crystal	system	functional	remark	result
amorphous phase of In-Ga-Zn-O with 1:4:1 cation stoichiometry	Ga atom (bonded to 4 O; 3.16 Å from the defect) at an O vacancy holding two H (charge +2; as one H on metal and a hydroxyl; the missing O was bonded to 1 In, 1 Ga and 2 Zn; nearest metals Zn at 1.9 Å, Zn at 2.0 Å, Ga at 2.2 Å, In at 2.4 Å and Ga at 3.5 Å)	HSE06 on r2SCAN geometries	such values missed their lab check; a learned potential made the glass; the structure isn't a minimum in HSE06	⁷¹Ga NMR quadrupolar coupling parameter C_Q 12.8 MHz
amorphous indium gallium oxide with an atomic In:Ga ratio of 1:5	Ga atom (bonded to 4 O; 2.31 Å from the defect) at interstitial H (charge +1; as a hydroxyl; nearest metals Ga at 2.3 Å, In at 2.4 Å, Ga at 2.5 Å, In at 2.7 Å and Ga at 2.8 Å)	HSE06 on r2SCAN geometries	such values missed their lab check; a learned potential made the glass	⁷¹Ga NMR quadrupolar coupling parameter C_Q 28.0 MHz
amorphous gallium zinc oxide with an atomic Ga:Zn ratio of 5:1	Ga atom (bonded to 4 O; 3.39 Å from the defect) at an O vacancy holding two H (charge 0; as two H on metals; the missing O was bonded to 3 Ga; nearest metals Ga at 1.7 Å, Ga at 1.9 Å, Ga at 2.3 Å, Ga at 3.3 Å and Ga at 3.4 Å)	r2SCAN	such values missed their lab check; a learned potential made the glass; the sign means little, as η is near 1	⁷¹Ga NMR quadrupolar coupling parameter C_Q -15.4 MHz; electric field gradient asymmetry parameter 0.92
amorphous form of Ga2O3	Ga atom (with a share of the trapped electrons; neighbours O at 1.89, 1.90 and 1.93 Å; nearest metal Ga at 2.52 Å; 4.05 Å from the defect) at an O vacancy holding one H (charge -1; as H on metal; the missing O was bonded to 3 Ga; nearest metals Ga at 2.0 Å, Ga at 2.0 Å, Ga at 2.6 Å, Ga at 2.7 Å and Ga at 3.0 Å)	LAK on r2SCAN geometries	such values missed their lab check; a learned potential made the glass; metals trap two of the electrons	⁷¹Ga NMR quadrupolar coupling parameter C_Q -19.6 MHz; electric field gradient asymmetry parameter 0.54
amorphous In-Ga oxide (In:Ga = 1:2)	Ga atom (bonded to 5 O; to 4 O without the defect; 2.60 Å from the defect) at interstitial H (charge +1; as a hydroxyl; nearest metals Ga at 2.5 Å, In at 2.6 Å, Ga at 2.6 Å, In at 2.7 Å and In at 2.9 Å)	LAK on r2SCAN geometries	such values missed their lab check; a learned potential made the glass	⁷¹Ga NMR quadrupolar coupling parameter C_Q 18.0 MHz
amorphous gallium zinc oxide with an atomic Ga:Zn ratio of 2:1	Ga atom (bonded to 4 O; 3.98 Å from the defect) at an O vacancy holding one H (charge +1; as H on metal; the missing O was bonded to 2 Ga and 2 Zn; nearest metals Ga at 2.2 Å, Zn at 2.4 Å, Ga at 2.4 Å, Zn at 2.6 Å and Ga at 3.5 Å)	r2SCAN	such values missed their lab check; a learned potential made the glass; the sign means little, as η is near 1	⁷¹Ga NMR quadrupolar coupling parameter C_Q 18.0 MHz; electric field gradient asymmetry parameter 0.93
amorphous gallium zinc oxide with an atomic Ga:Zn ratio of 1:1	Ga atom (bonded to 4 O; 3.66 Å from the defect) at an O vacancy holding one H (charge -1; as H on metal; the missing O was bonded to 2 Ga and 1 Zn; nearest metals Zn at 1.7 Å, Ga at 1.9 Å, Zn at 2.5 Å, Zn at 3.0 Å and Ga at 3.1 Å)	HSE06 on r2SCAN geometries	such values missed their lab check; a learned potential made the glass; metals trap two of the electrons; includes a lasting rearrangement of the glass; the sign means little, as η is near 1	⁷¹Ga NMR quadrupolar coupling parameter C_Q -20.6 MHz